Computed values

formula & space group & system & functional & step in an electron's potential energy across the fault (going towards the cation face) [eV] \\
\hline
SiC & P6$_3$mc, no. 186 & (3,1) single Shockley-type stacking fault on (0001), 4H polytype, Zhdanov numbers counted towards the Si face, under 2% compressive biaxial strain in the plane & LDA on r2SCAN geometries & 0.003 \\